Calculated properties

Compound  Case  Functional  Remark  Highest Γ-point phonon frequency [1/cm]
Hf3S8Ti  freestanding sheet, -2% biaxial strain in its plane  MACE-MPA-0+D3(BJ) (machine-learned potential)  without LO-TO splitting  355